DFT results

wurtzite AlN alloyed with In and Y at 16.7% and 16.7% of the cation sites, respectively, unstressed single-domain crystal, disorder represented by a single Al32In8Y8N48 quasirandom cell / r²SCAN+rVV10 (remark: this method missed its lab check) / piezoelectric charge coefficient (d33) 9.5 pm/V / piezoelectric charge coefficient (d31) -4.2 pm/V / piezoelectric charge coefficient (d15) -5.2 pm/V / effective thin-film piezoelectric constant d33,f, clamped in plane, along c 6.00 pm/V
an isolated pair of neutral Mn and Co atoms, lowest electronic state found, head-on collision, by centre-of-mass energy / scalar-relativistic CCSD(T) (remark: not checked against measurements; less sure, as one determinant describes the pair poorly) / minimum internuclear distance at a collision energy of 1 eV 1.906 Å / minimum internuclear distance at a collision energy of 3 eV 1.618 Å / minimum internuclear distance at a collision energy of 10 eV 1.353 Å
N on O's site in amorphous InGaZnO4, at an O site originally bonded to In at 2.06 Å, Zn at 2.16 Å, In at 2.21 Å, In at 2.24 Å, Fermi level at the conduction band minimum, against ½N2 and ½O2 / DD-PBE0 (remark: a learned potential made the glass; not checked against measurements, and a related check on crystals missed; one site in one model; includes a lasting rearrangement of the glass) / defect formation energy E^f[X^q] for q = -1 3.37 eV
amorphous SiO2 with 4.1 OH per nm², tris(acetylacetonato)ruthenium adsorbed on a full inhibitor layer of acetic acid (bound by AcOH + OH* → C2H3O2* + H2O; 3.4 per nm²), 1.45 nm² cell, gas at 10 Pa / transition-state theory on HSE06-D3(BJ)//r²SCAN+rVV10 (remark: not checked against measurements; crowded by its periodic images; one patch of a glass that a learned potential made; the slab has a lower form; with estimated vibrations) / log10 of the equilibrium site occupancy (fraction of sites) by the intact molecule at 250 °C, neglecting reactions -4.2
Σ11 (113) symmetric tilt grain boundary about the [1-10] axis in fluorite CoSi2, with Ti substituting for Si, GB solute coverage = 1.07 atoms nm⁻² / DFT (PBEsol) (remark: not checked against measurements) / segregation energy at the most favourable site relative to the corresponding bulk CoSi2 site, negative if bound -0.52 eV
surface decomposition of SiF2I2* to SiFI2* + F* on the Si termination of Mo3Si(110) / rev-vdW-DF2 (remark: not checked against measurements) / reaction energy at infinite separation of the adsorbed species -0.38 eV
freestanding HfO2 thin film with (111) surfaces and 5 cation layers derived from the cubic P-43m structure, at -1.5% biaxial strain, bare, held to its symmetry / r²SCAN on r²SCAN+rVV10 geometries (remark: not checked against measurements) / energy of the equally strained parent crystal relative to the unstrained bulk monoclinic (P21/c) phase 191.8 meV per cation
reaction Ru(tmm)(CO)3* → Ru(CO)3* + tmm* on Al-terminated RuAl(100), tmm: trimethylenemethane / harmonic transition-state theory on rev-vdW-DF2 (remark: this method missed its lab check on barriers; DFT didn't follow the whole path) / log10 k_fwd (s⁻¹) at 200 °C 10.2 / log10 k_fwd (s⁻¹) at 300 °C 10.7 / log10 k_fwd (s⁻¹) at 400 °C 11.0 / log10 of the reverse rate constant in s⁻¹ at 300 °C, per site at unit coverages -14.2 / log10 of the reaction probability per incident gas molecule at 300 °C 0.0
gaseous Sn(GeH3)Cl3, name: trichloro(germyl)tin / binary-encounter-Bethe (BEB) theory on Hartree-Fock orbitals with an ωB97M-V threshold (remark: not checked against measurements) / maximum total electron ionization cross section σ_max 16.6 Å² / electron kinetic energy at the ionisation cross-section peak (E_peak) 66 eV
P substituting for Al at the Σ11 (113)[1-10] symmetric tilt grain boundary in L12 Al3Sc, most stable site, one solute atom per 1.11 nm² / r2SCAN meta-GGA / shortest P-Sc distance from the solute 2.69 Å / shortest P-Al distance from the solute 2.78 Å / P solute charge from Bader analysis -1.88 e / Voronoi volume of the P solute 16.8 Å3
gas-phase dissociative ionization e⁻ + Ta(NtBu)Cl3 → TaCl3 + NtBu⁺ (rearranged) + 2 e⁻ / B2GP-PLYP-D3(BJ)//ωB97X-D3(BJ) (remark: not checked against measurements; a ground state's spin is unsure) / thermochemical threshold at 0 K 12.65 eV
amorphous In-Ga-Zn oxide (In:Ga:Zn = 4:1:1), O atom (bonded to 2 In, 1 Ga and 1 Zn; 2.55 Å from the defect) at an O vacancy holding two H (charge 0; as two H on metals; the missing O was bonded to 3 In and 1 Ga; nearest metals In at 2.2 Å, In at 2.2 Å, In at 2.2 Å, Ga at 2.3 Å and In at 3.1 Å) / LAK on r²SCAN geometries (remark: such values missed their lab check; a learned potential made the glass) / ¹⁷O NMR quadrupolar coupling parameter C_Q 4.03 MHz
Al–CH3CH(CH2)CH3 bond cleavage, Al(CH3CH(CH2)CH3)* → Al* + CH3CH(CH2)CH3*, on Al/Ir-terminated IrAl (110) / harmonic transition-state theory on r²SCAN+rVV10//rev-vdW-DF2 (remark: the same calculation in rev-vdW-DF2 missed its lab check on barriers; a much lower path may exist) / log10 k_fwd (s⁻¹) at 200 °C -5.8 / log10 k_fwd (s⁻¹) at 300 °C -2.6 / log10 k_fwd (s⁻¹) at 400 °C -0.3 / log10 of the reverse rate constant in s⁻¹ at 300 °C, per site at unit coverages 4.4
amorphous In-Ga-Zn oxide (In:Ga:Zn = 10:1:1), In atom (with a share of the trapped electrons; neighbours O at 2.14, 2.18, 2.39 and 2.49 Å; nearest metal In at 3.20 Å; 1.79 Å from the defect) at an O vacancy (charge 0; the missing O was bonded to 3 In; nearest metals In at 1.8 Å, In at 1.8 Å, In at 3.0 Å, In at 3.2 Å and In at 3.5 Å) / LAK on r²SCAN geometries (remark: such values missed their lab check, which had only other elements; a learned potential made the glass; the sign means little, as η is near 1) / quadrupole coupling constant C_Q of ¹¹⁵In -252 MHz / η (EFG) 0.91
alpha-aluminum oxide, arsenic dopant on an aluminum site, charge +1, spin 1/2, about C3 symmetry, nucleus: As with 6 O at 1.93 to 2.00 Å, part of the defect and with the most spin / HSE06 hybrid DFT (remark: this charge is never the stable one; the isotropic part lacks core polarization; in a test radical the isotropic part was over 25% off the all-electron value) / Fermi contact hyperfine constant of ⁷⁵As 8401 MHz / b(⁷⁵As) (anisotropic hf term, A∥ = a + 2b) 2.82 MHz
short-circuited capacitor of tetragonal P4mm BaTiO3(001) with VN(001) electrodes, 17 cation planes thick, ending in TiO2, rock-salt VN strained to fit the film, abrupt single-domain model, planes counted from the interface that the polarization points away from / r²SCAN+rVV10 (remark: not checked against measurements) / mean Bader charge per cation in cation plane 7 2.29 e / mean Bader charge per cation in cation plane 8 1.56 e / mean Bader charge per cation in cation plane 9 2.29 e / mean Bader charge per cation in cation plane 10 1.56 e / mean Bader charge per cation in cation plane 11 2.29 e / mean Bader charge per cation in cation plane 12 1.56 e